DFT results

* bare InP(110), reaction HfCl4 → HfCl3* + Cl* (dissociative adsorption), 1.47 nm² cell: transition-state theory on r²SCAN+rVV10 (remark: this method missed its lab check on barriers) log k (base 10, s⁻¹) referenced to the adsorbed state, T = 100 °C 6.0, log k (base 10, s⁻¹) referenced to the adsorbed state, T = 200 °C 7.4, log k (base 10, s⁻¹) referenced to the adsorbed state, T = 300 °C 8.3, log k (base 10, s⁻¹) referenced to the adsorbed state, T = 400 °C 9.0
* a-HfO2 surface, F surface density 6.7 nm⁻², ligand transfer F* + AlCl(CH3)2 → CH3* + AlFCl(CH3), which hands CH3 to a top Hf atom (originally bonded to 5 F and 1 O), surface area of 1.19 nm² per cell: transition-state theory on ωB97M-V//r²SCAN+rVV10 (remark: r2SCAN+rVV10 missed its lab check on barriers; one patch of a glass that a learned potential made; the barrier may be largely the molecule's release from another site; the products lie above the transition state; the surface is metastable, as it has a lower form) common logarithm of the elementary-step rate constant in s⁻¹ at 150 °C, referenced to the adsorbed state 2.1, common logarithm of the elementary-step rate constant in s⁻¹ at 250 °C, referenced to the adsorbed state 4.0, common logarithm of the elementary-step rate constant in s⁻¹ at 350 °C, referenced to the adsorbed state 5.3
* amorphous SiO2 with 4.1 OH per nm², etch step (*O)3Si(OH) + HF(g) + NH3(g) → (*O)2SiF(OH) + *OH + NH3(g) (HF breaking the Si-O back bond, with NH3 as the proton's relay), at a site where one Si atom starts bonded to O at 1.60, O at 1.63, O at 1.64, O at 1.64 Å, 1.45 nm² cell: transition-state theory on HSE06-D3(BJ)//r²SCAN+rVV10 (remark: r2SCAN+rVV10 missed its lab check on barriers; a higher saddle may lie on the way; one patch of a glass that a learned potential made; one site of one small amorphous model; the products lie above the transition state; the saddle covers only a later part of the step; the surface is metastable, as it has a lower form) common logarithm of the elementary-step rate constant in s⁻¹ at 25 °C, referenced to the adsorbed state -2.4, common logarithm of the elementary-step rate constant in s⁻¹ at 250 °C, referenced to the adsorbed state 4.0, common logarithm of the elementary-step rate constant in s⁻¹ at 600 °C, referenced to the adsorbed state 7.5
* Ge(100)-(2×1), OH + H on every dimer, non-alternating (all OH on the same side of the dimer row), reaction O-H* + ZrCl4 → O-ZrCl3* + HCl (first ligand exchange), A = 1.28 nm² per surface cell: transition-state theory on HSE06-D3(BJ)//r²SCAN+rVV10 (remark: r2SCAN+rVV10 missed its lab check on barriers) log k (base 10, s⁻¹) referenced to the adsorbed state, T = 100 °C 2.3, log k (base 10, s⁻¹) referenced to the adsorbed state, T = 200 °C 4.6, log k (base 10, s⁻¹) referenced to the adsorbed state, T = 300 °C 6.0, log k (base 10, s⁻¹) referenced to the adsorbed state, T = 400 °C 7.1
* AlN(10-10), with one OH on each top Al and one H on each top N, reaction O-H* + HfCl4 → O-HfCl3* + HCl (first ligand exchange), 0.93 nm² cell: transition-state theory on HSE06-D3(BJ)//r²SCAN+rVV10 (remark: r2SCAN+rVV10 missed its lab check on barriers; a lower path may exist) log k (base 10, s⁻¹) referenced to the adsorbed state, T = 100 °C -3.7, log k (base 10, s⁻¹) referenced to the adsorbed state, T = 200 °C -0.3, log k (base 10, s⁻¹) referenced to the adsorbed state, T = 300 °C 2.0, log k (base 10, s⁻¹) referenced to the adsorbed state, T = 400 °C 3.6
* clean Si(001)-2×1 with a single Sb atom immediately beneath the site, reaction Si2H6(g) → Si2H5* + H* (dissociative adsorption) at the two atoms of one dimer (bare Si and bare Si), A = 2.36 nm² per surface cell: transition-state theory on HSE06-D3(BJ)//r²SCAN+rVV10 (remark: r2SCAN+rVV10 missed its lab check on barriers; its electronic state is in doubt) log k (base 10, s⁻¹) referenced to the adsorbed state, T = 800 °C 10.2, log k (base 10, s⁻¹) referenced to the adsorbed state, T = 1000 °C 10.5
* hydroxylated wz-ZnO(0001) with 5.6 bridging OH per nm², reaction O-H* + ZrCp(NMe2)3 → O-Zr(C5H5)(NMe2)2* + HNMe2 (first ligand exchange), A = 1.08 nm² per surface cell: transition-state theory on rev-vdW-DF2//r²SCAN+rVV10 (remark: r2SCAN+rVV10 missed its lab check on barriers; other bonds change too; the polar slab has an unscreened field) log k (base 10, s⁻¹) referenced to the adsorbed state, T = 100 °C 10.1, log k (base 10, s⁻¹) referenced to the adsorbed state, T = 200 °C 10.6, log k (base 10, s⁻¹) referenced to the adsorbed state, T = 300 °C 11.0, log k (base 10, s⁻¹) referenced to the adsorbed state, T = 400 °C 11.2
* Si(001)-(2×1):H with one Ga atom immediately below the reaction site, which is itself not part of the H coverage, reaction Ge2H6(g) → GeH3* + GeH3* (dissociative adsorption) at the two atoms of one dimer (bare Si and bare Si), A = 2.36 nm² per surface cell: transition-state theory on r²SCAN+rVV10 (remark: this method missed its lab check on barriers) log k (base 10, s⁻¹) referenced to the adsorbed state, T = 800 °C 10.5, log k (base 10, s⁻¹) referenced to the adsorbed state, T = 1000 °C 10.9
* clean Co(0001), reaction MoO2Cl* → MoO2* + Cl* (further dissociation; following MoO2Cl2 → MoO2Cl* + Cl*; the grafted Mo is bonded to four Co of the surface), A = 0.84 nm² per surface cell: transition-state theory on rev-vdW-DF2//r²SCAN+rVV10 (remark: not checked against measurements) log10[k(100 °C)/s⁻¹] 3.3, log10[k(200 °C)/s⁻¹] 5.3, log10[k(300 °C)/s⁻¹] 6.6, log10[k(400 °C)/s⁻¹] 7.5
* Si(110):Cl, reaction GeH2(g) + Cl* → GeH2Cl* (insertion in a surface bond) at a surface Si atom, A = 1.25 nm² per surface cell: transition-state theory on rev-vdW-DF2//r²SCAN+rVV10 (remark: not checked against measurements; includes the strain of a crowded layer) log k (base 10, s⁻¹) referenced to the adsorbed state, T = 800 °C 8.4, log k (base 10, s⁻¹) referenced to the adsorbed state, T = 1000 °C 8.7
* amorphous InGaZnO4 with a surface OH concentration of 6.9 per nm², reaction O-AlMe(OiPr)* + H2O → O-Al(OH)(OiPr)* + CH4 (co-reactant's ligand exchange; following O-H* + AlMe2(OiPr) → O-AlMe(OiPr)* + CH4; the grafted Al is bonded to two O of the surface), A = 1.16 nm² per surface cell: transition-state theory on rev-vdW-DF2//r²SCAN+rVV10 (remark: r2SCAN+rVV10 missed its lab check on barriers; one patch of a glass that a learned potential made) log k (base 10, s⁻¹) referenced to the adsorbed state, T = 300 °C 2.1, log k (base 10, s⁻¹) referenced to the adsorbed state, T = 400 °C 3.6
* otherwise clean pseudomorphic Si0.5Ge0.5(001)-2×1 on Si (−2.0% in-plane strain), reaction SiCl3* → SiCl2* + Cl* (decomposition of an adsorbed fragment; the group's Cl moves to a surface Si atom that is two bonds from its site, and its Si atom bonds to a surface Ge atom that is two bonds from its site) at the two atoms of one dimer (Si-SiCl3 and Si-Cl), A = 2.36 nm² per surface cell: transition-state theory on rev-vdW-DF2//r²SCAN+rVV10 (remark: r2SCAN+rVV10 missed its lab check on barriers; a state with two lone dangling bonds may have a lower, spin-polarized form; one random arrangement of the alloy; the reference surface relaxed to a lower form) log10[k(400 °C)/s⁻¹] 8.3, log10[k(600 °C)/s⁻¹] 9.4, log10[k(800 °C)/s⁻¹] 10.1, log10[k(1000 °C)/s⁻¹] 10.6
* GaN (10-10) (clean, 1 Al in nearest like top-layer site not bonded to reaction site), reaction NH3(g) → NH2* + H* (dissociative adsorption; NH2 goes to the Ga atom and H to the N atom) at two bonded surface atoms (bare Ga and bare N), A = 1.32 nm² per surface cell: transition-state theory on HSE06-D3(BJ)//r²SCAN+rVV10 (remark: r2SCAN+rVV10 missed its lab check on barriers; a higher saddle may lie on the way; the adsorbed state is at another site) log k (base 10, s⁻¹) referenced to the adsorbed state, T = 700 °C 7.7, log k (base 10, s⁻¹) referenced to the adsorbed state, T = 900 °C 8.7, log k (base 10, s⁻¹) referenced to the adsorbed state, T = 1100 °C 9.4
* (0001) surface of 4H-SiC with H adsorbed on the remaining sites, reaction CH3* + H* → CH2* + H2(g) (elimination from an adsorbed fragment; the group's H leaves with the other site's H, and its C atom bonds to that site) at two neighbouring top atoms (Si-CH3 and Si-H), in-plane supercell area of 0.98 nm²: transition-state theory on RPBE//r²SCAN+rVV10 (remark: not checked against measurements) lg(k/s⁻¹) for passage through the transition state at 1100 °C 0.2, lg(k/s⁻¹) for passage through the transition state at 1350 °C 2.2, lg(k/s⁻¹) for passage through the transition state at 1600 °C 3.7
* W(110) whose terrace holds 8.0 F atoms per nm², etch step *WOF + *F → WOF2(g) (the W is an adatom, and takes F from the terrace), surface area of 1.13 nm² per cell: transition-state theory on rev-vdW-DF2//r²SCAN+rVV10 (remark: not checked against measurements; a higher saddle may lie on the way; other bonds change too; the products lie above the transition state; the saddle may be that of another motion) lg(k/s⁻¹) for passage over the barrier at 25 °C -1.0, lg(k/s⁻¹) for passage over the barrier at 250 °C 4.9, lg(k/s⁻¹) for passage over the barrier at 600 °C 8.0
* α-AlF3(01-12) at its sixfold-coordinated site, ligand transfer F* + BCl3 → Cl* + BFCl2, which hands Cl to a top Al atom (originally bonded to 6 F), surface area of 1.92 nm² per cell: transition-state theory on r²SCAN+rVV10 (remark: this method missed its lab check on barriers; a lower path may exist; a more strongly bound state lies off this path) common logarithm of the elementary-step rate constant in s⁻¹ at 150 °C, referenced to the adsorbed state 2.7, common logarithm of the elementary-step rate constant in s⁻¹ at 250 °C, referenced to the adsorbed state 4.6, common logarithm of the elementary-step rate constant in s⁻¹ at 350 °C, referenced to the adsorbed state 5.9